Calculated properties

- Au3 Co1 in I4/mmm, No. 139: MACE-MPA-0 (machine-learned potential) (remark: not the ground state) G_VRH 30.92 GPa, modulus of elasticity (Hill average) 86.62 GPa, C11 163.8 GPa, C12 135.0 GPa, C13 131.9 GPa, C33 183.2 GPa
- Co5 Ga1 in Cmmm, No. 65, ferromagnetic configuration: WC DOS within ~0.4 eV of EF 1.263 states/eV per atom, spin polarisation in the vicinity of the Fermi level -52.30 %, largest atomic spin magnetic moment 1.445 μB
- Ge1 Mo3 Si5 in C2, No. 5: PET-MAD-S 1.6 (machine-learned potential) heat of formation -0.36 eV/atom
- Co3 Mn1 Sc2 in P-3m1, No. 164, cell parameters taken from Sc2MnRh3: rVV10+SOC DOS within ~0.2 eV of EF 0.630 states/eV per atom, largest atomic spin magnetic moment 3.198 μB, maximum magnitude of the site-projected orbital moment 0.045 μB
- Ca1 Cu1 O2 in P2_1/m, No. 11, at 2 GPa: r2SCAN average volume per atom 12.2 Å^3/atom
- As4 Be1 Ge1 Si1 Zn1 in C2, No. 5, C2 configuration: LDA calculated band-gap energy 0.66 eV
- Co2 Rh3 Ru1 in P3m1, No. 156: PET-OMat-S (machine-learned potential) bulk modulus B0 228 GPa
- Ge1 O4 V1 in Pmmn, No. 59: r2SCAN average volume per atom 9.5 Å^3/atom
- YCu2GeP in I4mm: HISS average volume per atom 16.0 Å^3/atom
- As1 F1 O1 in Cc, No. 9, at 2 GPa: optB88-vdW calculated band-gap energy 4.13 eV
- MgAgAs-type ErPdSb: PBEsol average volume per atom 23.0 Å^3/atom
- Au2 In2 Ni1 in P-3m1, No. 164: r2SCAN average volume per atom 19.4 Å^3/atom